First-principles data

With GGA-PBEsol, we obtain for Na₃Li₃CdBr₈ (space group No. 12) (+0.75% biaxial strain in the (100) plane) an a-axis lattice constant of 11.40 angstrom, a cell parameter along the b axis of 11.48 angstrom, a c-axis length of 8.034 angstrom, a theoretical density of 3.741 g cm⁻³, an average nearest-neighbor distance of 2.804 angstrom and a minimum first-shell distance around Li of 2.760 angstrom.
Calculations on Rb2GeSe3 (space group C2/m) (-0.8% uniaxial strain along [001]) with GGA-PBEsol yield an electron effective mass m* of 0.96 m₀.
With GW (G0W0@PBE), we obtain for Sc3AlN4 (space group P-43m) (-0.75% uniaxial strain along [110]) a theoretical minimum direct band gap of 3.491 eV.
Calculations on alpha-Pt₂Si (+0.8% biaxial strain in the (110) plane) with PET-MAD-S 1.6 (machine-learned potential) (remark: without LO-TO splitting) yield an ω_max(Γ) of 318 cm⁻¹.